With ωB97M-V//ωB97X-D3(BJ), we obtain for gaseous As(NH2)(OtBu)2 (name: aminobis(tert-butoxy)arsine) an O 2p character of the orbital vacated on vertical ionization of 46 %, an As 4p character of the orbital vacated on vertical ionization of 21 %, an As 4s character of the orbital vacated on vertical ionization of 12 %, a C 2p character of the orbital vacated on vertical ionization of 9 %, a N 2p character of the orbital vacated on vertical ionization of 5 % and a root-mean-square orbital radius r_rms of the electron removed by vertical ionization of 2.0 angstrom.